Computed values

1. diamond cubic Si, platinum interstitial (Pt$_{i}$), charge state +1, total spin 1/2, point group close to C2h: PBEsol on HSE06 geometries (remark: probably depends on the cell's size) summed spin population Σρ(Pt) 0.03 electrons, summed spin population Σρ(Si) 0.97 electrons